Q: What does ωB97M-V/SMD//B3LYP-D4 give for the third transition state in the aqueous cleavage of the Si-O bond of SiF3-OGe(OH)3 (a cluster model of SiGe's oxide) by OH⁻ (3 further explicit waters, etchant at 1 mol/L, associative path; at this point: 3 H transfers)?
A: The Wiberg bond index of the Si–O bond to the leaving group is 0.47, the q_IAO(central Si) is 1.92 e and the IAO charge on the leaving O is -0.94 e.

Task: estimate the ωB97M-V/SMD//B3LYP-D4 result for the second transition state in the aqueous cleavage of the Si-O bond of Si(CH3)3-OSiH3 (a cluster model of a low-k organosilicate) by HF (3 further explicit waters, etchant at 1 mol/L, associative path; at this point: Si-O breaks and 2 H transfers).
Answer: Wiberg bond index of the Si–O bond to the leaving group 0.42, q_IAO(central Si) 1.54 e and IAO charge on the leaving O -1.00 e